First-principles data

Crystal; Case; Theory; Remark; Result
amorphous In-Ga-Zn oxide (In:Ga:Zn = 2:1:1); metal atom (of those within 4 Å) whose 1s level changes most at an O vacancy (charge +2); r2SCAN ΔSCF; "not checked against measurements; a learned potential made the glass; some sites aren't minima in HSE06; most sites include a lasting rearrangement of the glass"; scatter (1σ) of the core-level Zn 2p binding-energy shift (over 12 sites where that is Zn) 0.28 eV
amorphous In-Ga-Zn oxide (In:Ga:Zn = 2:1:3); metal atom (of those within 4 Å) whose 1s level changes most at interstitial H (charge +1); r2SCAN ΔSCF; "not checked against measurements; a learned potential made the glass; most sites include a lasting rearrangement of the glass"; scatter (1σ) of the core-level Zn 2p binding-energy shift (over 13 sites where that is Zn) 0.20 eV